Simulation summary

[MACE-MPA-0 (machine-learned potential)] BaCd₃Te₄ (Pm-3m): volume = 33.5 A^3/atom
[PET-MAD-S 1.6 (machine-learned potential)] InBP₂ (R3m), (0001) in-plane biaxial strain of +1%: volume = 18.4 A^3/atom
[PET-OMat-S (machine-learned potential)] CoNiAu₂Sn₄ (P2/m), (100) in-plane biaxial strain of +2%: volume = 20.5 A^3/atom
[PET-OMAD-S (machine-learned potential)] Nb₂Cr₂CN (P4mm), (001) in-plane biaxial strain of -2.25%: volume = 10.8 A^3/atom
[Stillinger-Weber (force field)] Hg₆S₂Se₃Te (P3m1), (0001) in-plane biaxial strain of +1%: volume = 28.2 A^3/atom
[MEAM (force field)] FeCoNi2 (Pmm2), -1% biaxial strain in the (001) plane: volume = 11.2 A^3/atom
[AM05] Hg3ZnCdSeTe4 (Cm), +0.8% biaxial strain in the (010) plane: volume = 33.0 A^3/atom
[PET-OMAD-S (machine-learned potential)] Cd6S3Se2Te (P31m): volume = 27.3 A^3/atom
[PBEsol] CuZnAsF (P3m1), under 6 GPa: volume = 15.5 A^3/atom
[PET-OMAD-S (machine-learned potential)] Ag₃Al₅ (P4/mmm), (001) in-plane biaxial strain of +3%: volume = 16.8 A^3/atom
[PET-OMat-S (machine-learned potential)] 6R-CaGe₂ (R-3m): volume = 24.1 A^3/atom
[MACE-MPA-0 (machine-learned potential)] Co₃PtGeSi₃ (R3): volume = 12.1 A^3/atom